DFT-r2SCAN predicts that Y3PtSn3 (space group C2/m) has a 4d-projected local density of states at the Fermi level per eV per yttrium atom of 0.76, a 5d-projected local density of states at the Fermi level per eV per platinum atom of 0.22, a 5s-projected local density of states at the Fermi level per eV per tin atom of 0.018 and a 5p-projected local density of states at the Fermi level per eV per tin atom of 0.31.

DFT-r2SCAN gives Ta2Ni (space group Fmmm) a 5d-projected local density of states at the Fermi level per eV per tantalum atom of 0.83 and a 3d-projected local density of states at the Fermi level per eV per nickel atom of 0.52.

r2SCAN+rVV10 predicts that AsLaY (space group I4/mmm) has a 5d-projected local density of states at the Fermi level per eV per lanthanum atom of 0.84, a 4f-projected local density of states at the Fermi level per eV per lanthanum atom of 0.14, a 4d-projected local density of states at the Fermi level per eV per yttrium atom of 0.86, a 4s-projected local density of states at the Fermi level per eV per arsenic atom of 0.004 and a 4p-projected local density of states at the Fermi level per eV per arsenic atom of 0.047.

DFT-r2SCAN gives Y2Fe5Al5 (space group Pmmm) a 4d-projected local density of states at the Fermi level per eV per yttrium atom of 0.57, a 3d-projected local density of states at the Fermi level per eV per iron atom of 0.61 and a 3p-projected local density of states at the Fermi level per eV per aluminum atom of 0.25.

DFT-r2SCAN predicts that AsBiP₂Zr₄ (space group P6̄m2) has a 4d-projected local density of states at the Fermi level per eV per zirconium atom of 0.43, a 6s-projected local density of states at the Fermi level per eV per bismuth atom of 0.008, a 6p-projected local density of states at the Fermi level per eV per bismuth atom of 0.047, a 4s-projected local density of states at the Fermi level per eV per arsenic atom of 0.003, a 4p-projected local density of states at the Fermi level per eV per arsenic atom of 0.035 and a 3p-projected local density of states at the Fermi level per eV per phosphorus atom of 0.024.

DFT-r2SCAN gives Ag₂Pd₆Pt (space group C2/m) a 4d-projected local density of states at the Fermi level per eV per palladium atom of 1.23, a 5d-projected local density of states at the Fermi level per eV per platinum atom of 1.64 and a 4d-projected local density of states at the Fermi level per eV per silver atom of 0.11.

DFT-r2SCAN predicts that B₃MnV (space group Cmcm) has a 3d-projected local density of states at the Fermi level per eV per vanadium atom of 0.85, a 3d-projected local density of states at the Fermi level per eV per manganese atom of 0.60 and a 2p-projected local density of states at the Fermi level per eV per boron atom of 0.055.

DFT-r2SCAN gives HfRh2IrB (space group P4/mmm) a 5d-projected local density of states at the Fermi level per eV per hafnium atom of 0.002, a 4d-projected local density of states at the Fermi level per eV per rhodium atom of 0.050, a 5d-projected local density of states at the Fermi level per eV per iridium atom of 0.075 and a 2p-projected local density of states at the Fermi level per eV per boron atom of 0.004.

DFT-r2SCAN gives Mn₄NiZr₅ (space group P4/mmm) a 4d-projected local density of states at the Fermi level per eV per zirconium atom of 0.72, a 3d-projected local density of states at the Fermi level per eV per manganese atom of 0.38 and a 3d-projected local density of states at the Fermi level per eV per nickel atom of 0.48.

DFT-r2SCAN predicts that AuMg₅Y₆ (space group Cmmm) has a 4d-projected local density of states at the Fermi level per eV per yttrium atom of 1.21 and a 5d-projected local density of states at the Fermi level per eV per gold atom of 0.12.

DFT-r2SCAN gives Al₃CuIrNiZr₃ (space group P6̄) a 4d-projected local density of states at the Fermi level per eV per zirconium atom of 0.45, a 3d-projected local density of states at the Fermi level per eV per nickel atom of 0.18, a 5d-projected local density of states at the Fermi level per eV per iridium atom of 0.22, a 3d-projected local density of states at the Fermi level per eV per copper atom of 0.089 and a 3p-projected local density of states at the Fermi level per eV per aluminum atom of 0.16.

DFT-r2SCAN gives TaPt14Cu (space group P4/mmm) a 5d-projected local density of states at the Fermi level per eV per tantalum atom of 0.48, a 5d-projected local density of states at the Fermi level per eV per platinum atom of 1.12 and a 3d-projected local density of states at the Fermi level per eV per copper atom of 0.37.

DFT-r2SCAN predicts that CaPd6In (space group P-6m2) has a 3d-projected local density of states at the Fermi level per eV per calcium atom of 0.16, a 4d-projected local density of states at the Fermi level per eV per palladium atom of 0.68, a 5s-projected local density of states at the Fermi level per eV per indium atom of 0.10 and a 5p-projected local density of states at the Fermi level per eV per indium atom of 0.26.

DFT-r2SCAN predicts that PdRhTa₂ (space group I4/mmm) has a 5d-projected local density of states at the Fermi level per eV per tantalum atom of 0.90, a 4d-projected local density of states at the Fermi level per eV per rhodium atom of 0.50 and a 4d-projected local density of states at the Fermi level per eV per palladium atom of 0.21.

DFT-r2SCAN predicts that HfNbRu₂ (space group P4/mmm) has a 5d-projected local density of states at the Fermi level per eV per hafnium atom of 0.21, a 4d-projected local density of states at the Fermi level per eV per niobium atom of 1.22 and a 4d-projected local density of states at the Fermi level per eV per ruthenium atom of 0.75.

DFT-r2SCAN gives Ca3Au4Ge2 (space group C2/m) a 3d-projected local density of states at the Fermi level per eV per calcium atom of 0.37, a 5d-projected local density of states at the Fermi level per eV per gold atom of 0.10, a 4s-projected local density of states at the Fermi level per eV per germanium atom of 0.041 and a 4p-projected local density of states at the Fermi level per eV per germanium atom of 0.73.

DFT-r2SCAN gives Au₆Cu₅Mn (space group P2/m) a 3d-projected local density of states at the Fermi level per eV per manganese atom of 0.33, a 3d-projected local density of states at the Fermi level per eV per copper atom of 0.092 and a 5d-projected local density of states at the Fermi level per eV per gold atom of 0.088.

DFT-r2SCAN gives AlLaMnNi₃ (space group P6̄m2) a 5d-projected local density of states at the Fermi level per eV per lanthanum atom of 0.45, a 4f-projected local density of states at the Fermi level per eV per lanthanum atom of 0.082, a 3d-projected local density of states at the Fermi level per eV per manganese atom of 0.43, a 3d-projected local density of states at the Fermi level per eV per nickel atom of 0.43 and a 3p-projected local density of states at the Fermi level per eV per aluminum atom of 0.53.

DFT-r2SCAN gives CaNi₂Sn (space group R3̄m) a 3d-projected local density of states at the Fermi level per eV per calcium atom of 0.21, a 3d-projected local density of states at the Fermi level per eV per nickel atom of 0.62, a 5s-projected local density of states at the Fermi level per eV per tin atom of 0.024 and a 5p-projected local density of states at the Fermi level per eV per tin atom of 0.48.

DFT-r2SCAN predicts that BaGaInPt₂ (space group P4/nmm) has a 5d-projected local density of states at the Fermi level per eV per barium atom of 0.43, a 5d-projected local density of states at the Fermi level per eV per platinum atom of 0.30, a 5s-projected local density of states at the Fermi level per eV per indium atom of 0.083, a 5p-projected local density of states at the Fermi level per eV per indium atom of 0.66, a 4s-projected local density of states at the Fermi level per eV per gallium atom of 0.11 and a 4p-projected local density of states at the Fermi level per eV per gallium atom of 0.34.

DFT-r2SCAN predicts that FeMnZr₂ (space group P4/mmm) has a 4d-projected local density of states at the Fermi level per eV per zirconium atom of 0.77, a 3d-projected local density of states at the Fermi level per eV per manganese atom of 0.84 and a 3d-projected local density of states at the Fermi level per eV per iron atom of 0.68.

DFT-r2SCAN gives AlRuTaV (space group F4̄3m) a 5d-projected local density of states at the Fermi level per eV per tantalum atom of 0.054, a 3d-projected local density of states at the Fermi level per eV per vanadium atom of 0.054, a 4d-projected local density of states at the Fermi level per eV per ruthenium atom of 0.013 and a 3p-projected local density of states at the Fermi level per eV per aluminum atom of 0.007.

r2SCAN+rVV10 predicts that Bi₄GaIn₆ (space group P6̄m2) has a 5s-projected local density of states at the Fermi level per eV per indium atom of 0.12, a 5p-projected local density of states at the Fermi level per eV per indium atom of 0.27, a 4s-projected local density of states at the Fermi level per eV per gallium atom of 0.047, a 4p-projected local density of states at the Fermi level per eV per gallium atom of 0.33, a 6s-projected local density of states at the Fermi level per eV per bismuth atom of 0.033 and a 6p-projected local density of states at the Fermi level per eV per bismuth atom of 0.45.

DFT-r2SCAN predicts that α-Mn-type Re₂₄Zr₅ has a 4d-projected local density of states at the Fermi level per eV per zirconium atom of 0.52 and a 5d-projected local density of states at the Fermi level per eV per rhenium atom of 0.77.